At the PBE+D3(BJ) level, NbWSn2S8 (space group Cm) shows a density of electronic states g(E) within roughly 0.4 eV on either side of the Fermi level of 0.367 states/eV per atom.

According to r2SCAN+SOC, Li4GaBSb2 (space group R-3m, rhombohedral) has a density of electronic states g(E) within roughly 0.4 eV on either side of the Fermi level of 0.187 states/eV per atom.

At the GGA-PBEsol level, ScVZn2 (space group P4/mmm) (spins alternating (110) planes) shows a density of electronic states g(E) within roughly 0.4 eV on either side of the Fermi level of 0.788 states/eV per atom, a largest local spin magnetic moment μ_spin of 1.449 μ_B and an energy relative to the ferromagnetically initialized configuration of -40.37 meV per V atom.

At the r²SCAN level, V2WP3 (space group P-62c, hexagonal) shows a density of electronic states g(E) within roughly 0.4 eV on either side of the Fermi level of 0.446 states/eV per atom.

At the rVV10 level, Ta2Si4C5 (space group R-3m, rhombohedral) (pressurized to 4.5 GPa) shows a density of electronic states g(E) within roughly 0.4 eV on either side of the Fermi level of 0.181 states/eV per atom.

According to LDA, Sn2WMoS8 (space group Pmm2, orthorhombic) has a density of electronic states g(E) within roughly 0.4 eV on either side of the Fermi level of 0.353 states/eV per atom.

At the GGA-PBE level, HfZr7N8 (space group I4/mmm, tetragonal) (uniaxial strain ε = +1% along [100]) shows a density of electronic states g(E) within roughly 0.4 eV on either side of the Fermi level of 0.328 states/eV per atom, a strain-induced change in total energy of 1.875 meV per atom and a longitudinal stress in uniaxial tension (+) or compression (−) of 4.987 GPa.

At the GGA-PBE level, Ru11Ir (space group Pmm2, orthorhombic) shows a density of electronic states g(E) within roughly 0.4 eV on either side of the Fermi level of 0.846 states/eV per atom.